{"formula": "non-crystalline In–Ga–Zn oxide with [In]:[Ga]:[Zn] = 1:4:1", "case": "In atom (neighbours O at 2.00, 2.05, 2.12, 2.13 and 2.56 Å; nearest metal Ga at 3.17 Å; 4.63 Å from the defect) at an O vacancy (charge +1; the missing O was bonded to 3 Ga; nearest metals Ga at 1.8 Å, Ga at 2.1 Å, Ga at 3.0 Å, Zn at 3.1 Å and Ga at 3.5 Å)", "xc": "LAK on r²SCAN geometries", "remark": "not checked against measurements; a learned potential made the glass; the isotropic part lacks core polarization; this form is never the stable one in HSE06", "¹¹⁵In isotropic hyperfine coupling constant [MHz]": 173, "principal value of A(¹¹⁵In) with the smallest magnitude [MHz]": 172, "middle eigenvalue of the In-115 hyperfine matrix (ordered by magnitude) [MHz]": 172, "¹¹⁵In A-tensor principal value (largest by absolute value) [MHz]": 177}
{"formula": "bare anatase TiO2(001)", "case": "recoil ejection of O from the surface, single trajectory, O bonded to 2 Ti atoms of the slab and 0.01 Å lower than the highest atom, given 10.17 eV of kinetic energy along the outward normal, 1.28 nm² supercell, T = 0 K", "xc": "r²SCAN molecular dynamics", "potential energy change at 4.93 fs [eV]": 0.94, "potential energy change at 10.32 fs [eV]": 3.16, "potential energy change at 15.59 fs [eV]": 5.12, "potential energy change at 23.34 fs [eV]": 6.50, "potential energy change at 32.7 fs [eV]": 7.10, "potential energy change at 43.88 fs [eV]": 7.24}
{"formula": "nitrided SiO₂ on the (0001) and (000-1) faces of 4H-SiC", "case": "Si atom (bonded to 1 H at 1.47 Å, 2 O at 1.63 to 1.64 Å and 1 N at 1.72 Å; bonded to the added H; 1.8 Å into the amorphous SiO2 from the interface at the Si face (0001) of 4H-SiC) at an O vacancy with added H (charge -1; 1.6 Å into the amorphous SiO2 from the interface at the Si face (0001) of 4H-SiC) in a stack", "xc": "PBEsol ΔSCF on HSE06 geometries", "remark": "atoms' shifts narrowly missed their lab check; one small model of the interface; a lower structure may be missing; the frozen core made Si's shifts 12% too large in test molecules", "Si 2p core-level shift (CLS) referenced to the same atom in the defect-free cell [eV]": -1.01, "initial-state Si 2p binding energy shift relative to the same atom in the defect-free structure [eV]": -0.91, "final-state component of the Si 2p CLS vs. the same atom in the defect-free cell [eV]": -0.10}
{"formula": "SiH₂CH₃–H bond-breaking step SiH₃CH₃* → SiH₂CH₃* + H* on Si-terminated TaSi₂(10-12) with 7.9 CH₃O nm⁻² preadsorbed", "case": "1.53 nm² surface supercell", "xc": "harmonic transition-state theory on optB88-vdW//rev-vdW-DF2", "remark": "the same calculation in rev-vdW-DF2 missed its lab check on clean surfaces' barriers; the layer has a lower arrangement that the search missed; the surface itself rearranges; counts from the reactant's rearranged layer; the top may be too high, as its layer is in a higher form than the reactant's; the search may have missed a lower arrangement of the layer; may include a further rebuilding of the surface; the barrier may be far too high, as the top wasn't joined to the reactant; any barrier to entering the layer is left out; no saddle, as the path falls straight to the products", "decadic logarithm of the reactive sticking coefficient at 300 °C in the absence of blocking by the layer": -7.7}
{"formula": "amorphous SiO₂ with 4.1 OH/nm²", "case": "band of the twist of CH2 bonded to C and N (mixed with the wag of CH2 bonded to C and N; one mode per cell) at the reacting site after the step O-H* + (O)2Hf(NEtMe)2* → (O)3Hf(NEtMe)* + HNEtMe (earlier: Hf(NEtMe)4 binds at O-H and loses NEtMe as HNEtMe, then the grafted group loses NEtMe as HNEtMe to another O-H), 1.5 nm² supercell", "xc": "DFT (PBEsol)", "remark": "not checked against measurements; one small patch, and a learned potential made the glass; the product may have lower forms", "infrared intensity per cell for polarization perpendicular to the surface [km/mol]": 0.9}
{"formula": "hexagonal La2O3", "sg": "P-3m1", "case": "C on O's site, net spin 0 μB at charge +4 and 1 μB at charge +3, in a metastable form at charge +4", "xc": "HISS", "remark": "one charge is never the lowest (negative U); such values missed their lab check", "PL FWHM (0 K, electron capture, initial charge +4) [eV]": 0.51}
{"formula": "S_Si with additional H near the SiO₂/Si(001) interface of model 3", "case": "at a depth of 3.7 Å in the Si from interface 1", "xc": "hybrid DFT (HSE06)", "remark": "one site in one model", "net spin polarization N↑ − N↓ in charge state +1 [μ_B]": 0.00}
{"formula": "outward H diffusion at Mo(111)", "case": "1.9 H nm⁻², initial state: lowest-energy site 2.15–4.3 Å deep, final state: lowest-energy site ≤ 2.15 Å deep", "xc": "BEEF-vdW on rescaled rev-vdW-DF2 geometries", "remark": "the same calculation in rev-vdW-DF2 missed its lab check", "overall classical barrier height (ZPE excluded) [eV]": 0.25}